Calculated properties

crystal, space group, method, result
hollandite Ir4KO8, I4/m, r2SCAN, nearest neighbours (Ir–O) 1.95 Å; nearest neighbours (K–O) 2.97 Å
Mn2(OH)2BrCl, P3m1, r²SCAN+U+rVV10, nearest neighbours (O–H) 0.97 Å; nearest neighbours (Mn–O) 2.17 Å; nearest neighbours (H–Cl) 2.61 Å; nearest neighbours (H–Br) 2.70 Å
ZrRhIn intermetallic, Pnma, r2SCAN, nearest neighbours (Zr–Rh) 2.56 Å; nearest neighbours (Rh–In) 2.66 Å
Mg8PbBi6, R-3, r²SCAN+rVV10, nearest neighbours (Mg–Bi) 2.91 Å; nearest neighbours (Pb–Bi) 3.31 Å
Zr4Ru5In intermetallic, P4/mmm, r2SCAN, nearest neighbours (Zr–Ru) 2.75 Å; nearest neighbours (Ru–In) 2.83 Å
empressite (AgTe), -, r²SCAN+rVV10, nearest neighbours (Ag–Te) 2.79 Å
SrPt3Ag2 intermetallic, P6/mmm, r2SCAN, nearest neighbours (Pt–Pt) 2.74 Å; nearest neighbours (Pt–Ag) 2.76 Å; nearest neighbours (Sr–Ag) 3.16 Å
zinc manganese iodide (Zn2MnI6), C2/m, r²SCAN+U+rVV10, nearest neighbours (Zn–I) 2.60 Å; nearest neighbours (Mn–I) 2.84 Å
Sr3SnBi4 intermetallic, Pmn21, r²SCAN+rVV10, nearest neighbours (Sn–Bi) 3.02 Å; nearest neighbours (Bi–Bi) 3.26 Å; nearest neighbours (Sr–Bi) 3.43 Å
AuUI6, C2/m, r²SCAN+rVV10, nearest neighbours (Au–I) 2.85 Å; nearest neighbours (U–I) 2.91 Å
PaMnSi2O8, I-4m2, r²SCAN+U, nearest neighbours (Si–O) 1.61 Å; nearest neighbours (Mn–O) 2.11 Å; nearest neighbours (Pa–O) 2.14 Å
W2NbMnLi4O12, P1, r²SCAN+U, nearest neighbours (W–O) 1.81 Å; nearest neighbours (Nb–O) 1.84 Å; nearest neighbours (Mn–O) 1.92 Å; nearest neighbours (Li–O) 1.95 Å
Ag3AsF8, C222, r²SCAN+rVV10, nearest neighbours (As–F) 1.72 Å; nearest neighbours (Ag–F) 2.12 Å
Sc4Cu2ZnAl intermetallic, R-3m, r2SCAN, nearest neighbours (Sc–Zn) 2.80 Å; nearest neighbours (Sc–Cu) 2.81 Å; nearest neighbours (Sc–Al) 2.88 Å
CuGdSrTeSe2, Cmcm, r²SCAN+rVV10, nearest neighbours (Cu–Se) 2.45 Å; nearest neighbours (Cu–Te) 2.63 Å; nearest neighbours (Gd–Se) 2.89 Å; nearest neighbours (Sr–Se) 3.14 Å
La2InSn, Imma, r2SCAN, nearest neighbours (In–Sn) 3.06 Å; nearest neighbours (La–Sn) 3.46 Å